DFT results

Q: What does r2SCAN+rVV10 give for the reaction Si-H* + Ti(NMe2)4 → Si-Ti(NMe2)3* + HNMe2 (ligand exchange on a hydrogen-ended surface) on H-terminated Si(100)-(2×1) with one H per dimer atom (surface cell area 1.18 nm²)?
A: The zero-point correction to the activation barrier (from the adsorbed state) is -0.03 eV, the zero-point correction to the transition-state energy (relative to the separated reactants) is -0.02 eV, the zero-point correction to the adsorption energy before reaction is 0.01 eV and the zero-point correction to the reaction energy (from the separated reactants to the separated products) is 0.10 eV.

Q: What does r2SCAN+rVV10 give for the reaction N-MoCl4* + NH3 + NH3 → N-MoCl3(NH2)* + NH3·HCl (co-reactant's ligand exchange; following N-H* + MoCl5 → N-MoCl4* + HCl; the grafted Mo is bonded to one N of the surface; one surface proton has also moved) on β-Si3N4(0001) with 6.0 NH2 and 6.0 NH per nm² (1.50 nm² cell) (remark: the saddle may be that of another motion)?
A: The zero-point correction to the activation barrier (from the adsorbed state) is 0.00 eV and the zero-point correction to the transition-state energy (relative to the separated reactants) is 0.18 eV.